Crystal & System & Functional & Remark & Isotropic ⁶⁹Ga hyperfine coupling [MHz] & Principal ⁶⁹Ga hyperfine value (smallest in size) [MHz] & Principal ⁶⁹Ga hyperfine value (middle in size) [MHz] & Principal ⁶⁹Ga hyperfine value (largest in size) [MHz] \\
\hline
amorphous oxide with a metal composition of In:Ga:Zn = 1:3:2 & Ga atom (neighbours O at 1.88, 1.88 and 1.90 Å; nearest metal Zn at 2.98 Å; 2.13 Å from the defect) with the most spin in its sphere at an O vacancy holding one H (charge 0; as H on metal; the missing O was bonded to 2 Ga and 1 Zn; nearest metals Ga at 2.0 Å, Zn at 2.0 Å, Ga at 2.1 Å, Ga at 3.4 Å and Zn at 3.9 Å) & HSE06 on r2SCAN geometries & not checked against measurements; a learned potential made the glass; this method's Ga and In couplings were 30 to 70% too small in two measured radicals; the isotropic part lacks core polarization; this form is never the stable one in HSE06 & 3988 & 3899 & 3900 & 4165 \\
low-density a-InGaZnO4 (ρ = 4.75 g/cm³) & Ga atom (neighbours O at 1.85, 1.86, 1.86 and 1.88 Å; nearest metal Zn at 2.82 Å; 1.75 Å from the defect) at an O vacancy with one H 3.6 Å away (charge 0; as H on metal; the missing O was bonded to 1 In, 2 Ga and 1 Zn; the metals nearest to the vacant site are Ga at 1.8 Å, Zn at 2.7 Å, Ga at 3.0 Å, Ga at 3.4 Å and Ga at 3.7 Å) & r2SCAN & not checked against measurements; a learned potential made the glass; this method's Ga and In couplings were 30 to 70% too small in two measured radicals; the isotropic part lacks core polarization; this form is never the stable one in HSE06 & 38.6 & 36.3 & 36.8 & 42.8 \\